Calculated properties

* otherwise Br-terminated Si(001)-(2×1), reaction SiHCl3(g) → SiHCl2* + Cl* (dissociative adsorption) at the two atoms of one dimer (bare Si and bare Si), periodic surface cell, 2.36 nm²: rev-vdW-DF2//r2SCAN+rVV10 (remark: not checked against measurements) adsorption energy before reaction (negative if bound) -0.57 eV, reaction energy (from the separated reactants to the product) -1.78 eV
* α-cristobalite SiO2(101) with single silanols (one OH per surface Si) at 4.9 per nm², reaction O-HfI3* + H → O-HfI2* + HI (ligand's removal by a hydrogen atom; following O-H* + HfI4 → O-HfI3* + HI; the grafted Hf is bonded to one O and one OH of the surface), periodic surface cell, 1.63 nm²: ωB97M-V//r2SCAN+rVV10 (remark: not checked against measurements) adsorption energy before reaction (negative if bound) 0.06 eV, reaction energy (from the separated reactants to the separated products) 0.47 eV, reaction energy (from the separated reactants to the adsorbed products, before desorption) -0.18 eV, desorption energy of the gaseous product 0.65 eV